C16H13NO4 in P-1 was studied in r2SCAN+rVV10, where its formation enthalpy equals -0.11 eV/atom.

Within r2SCAN+rVV10, At6 Li2 Pu1 in P-31m, trigonal is found to have a formation enthalpy of -1.00 eV/atom.

Within r2SCAN+rVV10, C$_{7}$H$_{6}$O$_{2}$ in P2$_{1}$/c, monoclinic is found to have a formation enthalpy of -0.26 eV/atom.

Within r2SCAN+U, Co3 F5 O1 in Cm, monoclinic is found to have a formation enthalpy of -2.09 eV/atom.

Within DFT-r2SCAN, Sc(BH4)3 in Fm-3c is found to have a formation enthalpy of -0.27 eV/atom.

Co1 Ge2 Rh4 in R-3m, rhombohedral was studied in DFT-r2SCAN, where its formation enthalpy equals -0.36 eV/atom.

B2 PdAl was studied in DFT-r2SCAN, where its formation enthalpy equals -0.89 eV/atom. Experiment gives PdAl (phase not stated) a formation enthalpy of -39 kcal/mol (298 K).

La2 Ni3 Pd1 Sn4 in P-4m2, tetragonal was studied in DFT-r2SCAN, where its formation enthalpy equals -0.64 eV/atom.

Al2 Co1 Si2 in C2/m, monoclinic was studied in DFT-r2SCAN, where its formation enthalpy equals -0.21 eV/atom.

Cu1 Mg30 O32 Sr1 in P4/mmm, tetragonal was studied in r2SCAN+U, where its formation enthalpy equals -2.93 eV/atom.

Within DFT-r2SCAN, Ti2Rh5Au in Pbam is found to have a formation enthalpy of -0.64 eV/atom.

Ca2 La1 O6 Ta1 in C2/m, monoclinic was studied in DFT-r2SCAN, where its formation enthalpy equals -3.34 eV/atom.

Within r2SCAN+rVV10, Br5 K3 Tl2 in C2/m, monoclinic is found to have a formation enthalpy of -1.50 eV/atom.

Within DFT-r2SCAN, P6 Ru7 Zr4 in Im-3m, cubic is found to have a formation enthalpy of -1.01 eV/atom.

Within DFT-r2SCAN, LaCu2Si in P63/mmc is found to have a formation enthalpy of -0.42 eV/atom.

Al4 Au3 Cu7 in C2/m, monoclinic was studied in DFT-r2SCAN, where its formation enthalpy equals -0.18 eV/atom.

Ga2 Hf1 Pt4 Y1 in P-6m2, hexagonal was studied in DFT-r2SCAN, where its formation enthalpy equals -1.10 eV/atom.

Within DFT-r2SCAN, LaCu4P2 in R-3m is found to have a formation enthalpy of -0.58 eV/atom.

Al3 Ca1 Y5 in P6$_{3}$/mcm, hexagonal was studied in DFT-r2SCAN, where its formation enthalpy equals -0.31 eV/atom.

Within DFT-r2SCAN, Cd2 Ge1 P4 in Pnma, orthorhombic is found to have a formation enthalpy of -0.15 eV/atom.

Within r2SCAN+U, Li4MnIrO6 in C2 is found to have a formation enthalpy of -1.89 eV/atom.

Within r2SCAN+rVV10, Br3 Ga1 Sn1 in R3c, rhombohedral is found to have a formation enthalpy of -0.65 eV/atom.

Within DFT-r2SCAN, Au1 Pd1 Rh1 Zn3 Zr3 in P-6, hexagonal is found to have a formation enthalpy of -0.63 eV/atom.

Br4 Cl2 Pa1 Tl2 in C2/m, monoclinic was studied in r2SCAN+rVV10, where its formation enthalpy equals -1.54 eV/atom.

Cs2 Ni1 O6 Pu1 in C2/m, monoclinic was studied in r2SCAN+U, where its formation enthalpy equals -1.91 eV/atom.

Within DFT-r2SCAN, O3 Sr1 Zr1 in R-3, rhombohedral is found to have a formation enthalpy of -3.52 eV/atom. As measured, O3 Sr1 Zr1 (Pnma) has a formation enthalpy of -1767.3 kJ/mol (298 K).

Within r2SCAN+rVV10, Rb2AgPuCl6 in I4/m is found to have a formation enthalpy of -2.07 eV/atom.

Within DFT-r2SCAN, Al1 Ba2 Cu1 F9 in P2$_{1}$, monoclinic is found to have a formation enthalpy of -3.58 eV/atom.

Cs2Ag2SnTe4 in Fmm2 was studied in r2SCAN+rVV10, where its formation enthalpy equals -0.63 eV/atom.

BaPdAl2 in Cmcm was studied in DFT-r2SCAN, where its formation enthalpy equals -0.64 eV/atom.

Within r2SCAN+U, Cu1 Mn1 O6 Rh1 in C2/c, monoclinic is found to have a formation enthalpy of -1.00 eV/atom.

Within r2SCAN+U, Co1 Cr1 F5 in Immm, orthorhombic is found to have a formation enthalpy of -2.68 eV/atom.